First-principles data

Crystal  Symmetry  Case  Method  Remark  Result
monoclinic HfO$_2$  P2$_1$/c, monoclinic  sulfur on the oxygen site adjacent to indium on the hafnium site, defect charge +1, O site with CN = 3, host d(O–Hf) = 2.04–2.14 Å  r2SCAN meta-GGA  such values missed their lab check  O 1s E$_B$(defective) − E$_B$(pristine) in the initial-state picture for an atom 5.2 Å from the defect centre 0.33 eV
A-type La$_2$O$_3$  -  zirconium on the lanthanum site adjacent to fluorine on the oxygen site, net charge 0, on the oxygen lattice site with 6 O–La bonds of 2.73 Å  r2SCAN meta-GGA  such values missed their lab check  initial-state ΔE$_B$(O 1s), defective minus perfect crystal, for a single atom 3.6 Å from the defect centre (lower signed value of 2 site types there) 0.05 eV; initial-state chemical shift of the oxygen 1s binding energy, referenced to the perfect lattice, for the atom with the higher value of 2 distinct kinds lying 3.6 Å from the centre of the defect 0.31 eV; O 1s E$_B$(defective) − E$_B$(pristine) in the initial-state picture for an atom 4.2 Å from the defect centre 0.03 eV; O 1s E$_B$(defective) − E$_B$(pristine) in the initial-state picture for an atom 4.3 Å from the defect centre -0.01 eV
ordered Hf$_{0.5}$Zr$_{0.5}$O$_2$  Pc, monoclinic  yttrium on the zirconium site adjacent to aluminum on the hafnium site, polar orthorhombic phase, alternating Hf/Zr (001) layers, charge state -2  r2SCAN meta-GGA  such values missed their lab check  O 1s E$_B$(defective) − E$_B$(pristine) in the initial-state picture for an atom 4.1 Å from the defect centre -0.55 eV
rutile GeO2  P42/mnm  Co on Ge's site, charge -1  r2SCAN meta-GGA  such values missed their lab check  oxygen 1s initial-state chemical shift in binding energy, referenced to the perfect lattice and averaged over the 4 atoms in the lower-valued of 2 distinct sets lying 1.9 Å from the centre of the defect -0.67 eV; oxygen 1s initial-state chemical shift in binding energy, referenced to the perfect lattice and averaged over the 2 atoms in the higher-valued of 2 distinct sets lying 1.9 Å from the centre of the defect -0.54 eV; initial-state Ge 2p core-level binding-energy shift relative to the perfect crystal, averaged over 2 atoms 2.8 Å from the defect center -0.52 eV; initial-state O 1s core-level binding-energy shift relative to the perfect crystal, averaged over 4 atoms 3.4 Å from the defect center -0.30 eV; initial-state Ge 2p core-level binding-energy shift relative to the perfect crystal, averaged over 3 atoms 3.4 Å from the defect center -0.34 eV
monoclinic ZrO$_2$  -  lithium on the zirconium site, net charge -1 e  r2SCAN meta-GGA  such values missed their lab check  O 1s E$_B$(defective) − E$_B$(pristine) in the initial-state picture for an atom 3.5 Å from the defect centre -0.19 eV; initial-state ΔE$_B$(O 1s), defective minus perfect crystal, for a single atom 3.6 Å from the defect centre (lower signed value of 2 site types there) -0.26 eV; initial-state chemical shift of the oxygen 1s binding energy, referenced to the perfect lattice, for the atom with the higher value of 2 distinct kinds lying 3.6 Å from the centre of the defect -0.13 eV